{"formula": "Hf2PtS2Se4", "sg": "Cm", "case": "+1% uniaxial strain along [001]", "xc": "MACE-MPA-0+D3(BJ) (machine-learned potential)", "strain energy [meV/atom]": 0.252, "σ (uniaxial, tension positive) [GPa]": 0.359}